According to r²SCAN, the H interstitial in wurtzite-derived MnGeN2 has a binding energy (BE) of one additional H atom of -1.23 eV, a relaxation volume Ω_rel of an interstitial hydrogen atom of 0.7 Å3 and a change in the cell's net magnetic moment due to a single hydrogen interstitial of 1 μ_B.

According to r²SCAN, interstitial H in Ta6CN2 (P-31m) has a binding energy (BE) of one additional H atom of -0.04 eV, a relaxation volume Ω_rel of an interstitial hydrogen atom of 0.7 Å3 and a change in the cell's net magnetic moment due to a single hydrogen interstitial of 0.00 μ_B.

At the r2SCAN+rVV10 level, the H interstitial in Ba-Pt-Bi compound Ba6Pt3Bi (P21/m) shows a binding energy (BE) of one additional H atom of 0.54 eV, a relaxation volume Ω_rel of an interstitial hydrogen atom of 1.1 Å3 and a change in the cell's net magnetic moment due to a single hydrogen interstitial of 0.00 μ_B.

At the r²SCAN level, interstitial H in Ag2P3 (C2/m) shows a binding energy (BE) of one additional H atom of -0.94 eV, a relaxation volume Ω_rel of an interstitial hydrogen atom of 4.2 Å3 and a change in the cell's net magnetic moment due to a single hydrogen interstitial of 0.00 μ_B.

According to r2SCAN+rVV10, interstitial H in pyrite-type PtBi2 (Pa-3) has a binding energy (BE) of one additional H atom of -0.49 eV, a relaxation volume Ω_rel of an interstitial hydrogen atom of 5.6 Å3 and a change in the cell's net magnetic moment due to a single hydrogen interstitial of 0.00 μ_B.

According to r²SCAN, interstitial H in LaMg4In2 (P42/mnm) has a binding energy (BE) of one additional H atom of 0.31 eV, a relaxation volume Ω_rel of an interstitial hydrogen atom of 1.1 Å3 and a change in the cell's net magnetic moment due to a single hydrogen interstitial of 0.00 μ_B.

According to r²SCAN, the H interstitial in titanium aluminum carbide (Ti4AlC3) (P63/mmc) has a binding energy (BE) of one additional H atom of 0.22 eV, a relaxation volume Ω_rel of an interstitial hydrogen atom of 1.5 Å3 and a change in the cell's net magnetic moment due to a single hydrogen interstitial of 0.00 μ_B.

At the r²SCAN level, interstitial H in CaAu4Cd2 (I4/mmm) shows a binding energy (BE) of one additional H atom of -0.57 eV, a relaxation volume Ω_rel of an interstitial hydrogen atom of 2.4 Å3 and a change in the cell's net magnetic moment due to a single hydrogen interstitial of 0.00 μ_B.